Simulation summary

Q: What does HSE06-D3(BJ)//r2SCAN+rVV10 give for the reaction Si2H6(g) → SiH3* + SiH3* (dissociative adsorption) at the two atoms of one dimer (bare Si and bare Si) on otherwise Br-terminated Si(001)-(2×1) (2.36 nm² slab cell) (remark: not checked against measurements)?
A: The adsorption energy before reaction (negative if bound) is -0.80 eV and the overall reaction energy, from the separated reactants to the product is -2.76 eV.